Q: What does HSE06 give for a (11-20) film of MgSnAs2 (about 9 Å thick (on the ordered crystal's own axes), with Sb for the outermost As)?
A: The EA is 4.44 eV.

Task: estimate the PBEsol result for Pd2SbHg (Fm-3m, cubic).
Answer: density of states within about 0.4 eV of the Fermi energy 0.342 states/eV per atom